DFT results

Crystal, Symmetry, Case, Method, Result
In4CN3, Pm-3m, "neutral N-on-C antisite, 32-atom cell", LDA, average DOS within approximately ±0.4 eV of the Fermi level 0.290 states/eV per atom
AgSnSe2 (silver tin selenide), R-3m, "Ga_{Sn} center, on 1 of 7 sublattice sites", PBE, average DOS within approximately ±0.4 eV of the Fermi level 0.273 states/eV per atom
Co3NiGeSi3, R3, -, SCAN, average DOS within approximately ±0.4 eV of the Fermi level 0.338 states/eV per atom
AlFe3Co2Ni2 intermetallic, I4mm, -, PBEsol, "average DOS within approximately ±0.4 eV of the Fermi level 0.980 states/eV per atom; spin polarisation near the Fermi level -62.29 %; largest atomic spin magnetic moment 2.729 μ_B; E_mix (ref. Fe2CoNi and Al2CoNi, both P4/mmm) -5.468 meV atom⁻¹"
BiPd intermetallic, P63/mmc, "V_{Pd}[0] center, 32 atoms/cell", PBE, average DOS within approximately ±0.4 eV of the Fermi level 0.515 states/eV per atom
Ti2SiGe, C2/m, "V_{Ge}[0] center, 28 atoms/cell", LDA, average DOS within approximately ±0.4 eV of the Fermi level 0.742 states/eV per atom
Zr2TiN3 (zirconium titanium nitride), P-3m1, "Ta_{Zr} center, on 1 of 8 sublattice sites", PBE, average DOS within approximately ±0.4 eV of the Fermi level 0.347 states/eV per atom
rutile CrO2, P42/mnm, "neutral O vacancy, 24-atom cell", PBEsol, average DOS within approximately ±0.4 eV of the Fermi level 0.364 states/eV per atom; spin polarisation near the Fermi level 91.42 %; total spin magnetic moment of the cell 18 μ_B; largest atomic spin magnetic moment 2.312 μ_B